Simulation summary

1. YFeNi2Pt2 (Amm2): PBEsol density of states within about 0.4 eV of the Fermi energy 1.021 states/eV per atom, spin polarization near the Fermi level -29.21 %, largest local spin magnetic moment μ_spin 2.656 μ_B
2. Y₃AlF₁₂ (#229): MS2 (remark: doubtful: it includes the strain energy of another functional's geometry) enthalpy of mixing ΔH_mix from the Pm3̄m end members YF₃ and AlF₃ 54.53 meV atom⁻¹